full-Heusler AlFe₂V, under biaxial strain of -1% in the (110) plane
functional: DFT-PBE
density ρ: 6.828 g/cm^3
average nearest-neighbor distance: 2.451 Å
min. Fe–1NN distance: 2.450 Å
longest Fe bond length in the first coordination shell: 2.480 Å
strain component in the direction normal to (110): 0.626 %

cubic ZrSrO₃ [Pm3̄m]
functional: DFT (LDA)
calculated lowest direct band-gap energy E_dir: 3.558 eV